crystal, space group, method, result
Ti5AlSb2 (titanium aluminum antimonide), "I4/mcm, tetragonal", r²SCAN, square root of the Fermi-surface average of v_F² 2.36 10⁵ m/s
ZrVP, Pnma, r²SCAN, square root of the Fermi-surface average of v_F² 3.14 10⁵ m/s
ScZr3In2N2, P3m1, r²SCAN, "square root of the Fermi-surface average of v_F² 3.56 10⁵ m/s; ωp,mid/ωp,min 1.9"
Y-Mo-Al compound YMo2Al4, "I4/mmm, tetragonal", r²SCAN, "square root of the Fermi-surface average of v_F² 4.34 10⁵ m/s; ωp,max/ωp,min 1.09"
Ti2NbW3O7 (titanium niobium tungsten oxide), "P4mm, tetragonal", r²SCAN, square root of the Fermi-surface average of v_F² 3.45 10⁵ m/s
Mn-Ru-Rh compound Mn2RuRh, "Fm-3m, cubic", r²SCAN, square root of the Fermi-surface average of v_F² 3.53 10⁵ m/s
Zr3As (zirconium arsenide), "I-4, tetragonal", r²SCAN, square root of the Fermi-surface average of v_F² 1.82 10⁵ m/s
Ti-Co-Ir compound TiCo2Ir, "P4/mmm, tetragonal", r²SCAN, square root of the Fermi-surface average of v_F² 3.87 10⁵ m/s; ω_p²(majority spin) − ω_p²(minority spin) -11.0 eV²
Pd2PbBi2, I4/mmm, r²SCAN, square root of the Fermi-surface average of v_F² 8.41 10⁵ m/s
V-Pt compound VPt3, "Pm-3m, cubic", r²SCAN, square root of the Fermi-surface average of v_F² 3.62 10⁵ m/s; ω_p²(majority spin) − ω_p²(minority spin) 10.1 eV²
MnGaH3, Pm-3m, r²SCAN, square root of the Fermi-surface average of v_F² 8.07 10⁵ m/s; ω_p²(majority spin) − ω_p²(minority spin) 1.2 eV²
NaMo6Se2S6, "R-3, rhombohedral", r²SCAN, "square root of the Fermi-surface average of v_F² 1.74 10⁵ m/s; ωp,max/ωp,min 1.02"
Fe8C (iron carbide), "I4/mmm, tetragonal", r²SCAN, square root of the Fermi-surface average of v_F² 4.26 10⁵ m/s; ω_p²(majority spin) − ω_p²(minority spin) 9.1 eV²
Ta2B3Se, P-3m1, r²SCAN, square root of the Fermi-surface average of v_F² 4.81 10⁵ m/s; average in-plane plasma frequency (r2SCAN) 4.68 eV
Rh-Sn compound RhSn2, "I4/mcm, tetragonal", r²SCAN, square root of the Fermi-surface average of v_F² 7.17 10⁵ m/s
Ru4AlSi3 (ruthenium aluminum silicide), "R3, rhombohedral", r²SCAN, square root of the Fermi-surface average of v_F² 3.25 10⁵ m/s